{"formula": "molybdenum borocarbide(1 1 1)", "sg": "#63", "xc": "r²SCAN", "specific surface energy [J m⁻²]": 1.87}
{"formula": "ZrMo7(1 1 0)", "sg": "#229", "xc": "r²SCAN", "specific surface energy [J m⁻²]": 2.76}
{"formula": "Mn4Co5Ga(10-14)", "sg": "#166", "xc": "r²SCAN", "specific surface energy [J m⁻²]": 2.46}
{"formula": "CsSc(SO4)2(10-12)", "sg": "#164", "xc": "r²SCAN+rVV10", "specific surface energy [J m⁻²]": 0.44}
{"formula": "monazite-type lanthanum arsenate(0 2 1)", "xc": "r²SCAN", "specific surface energy [J m⁻²]": 0.72}
{"formula": "BaSrZrSnO6(1 0 0)", "sg": "#216", "xc": "r²SCAN", "specific surface energy [J m⁻²]": 1.20}
{"formula": "ScInS3(1 1 2)", "sg": "#141", "xc": "r²SCAN", "specific surface energy [J m⁻²]": 0.50}
{"formula": "Nb4GaC3", "sg": "P63/mmc", "case": "(10-11) surface", "xc": "r²SCAN", "specific surface energy [J m⁻²]": 2.31}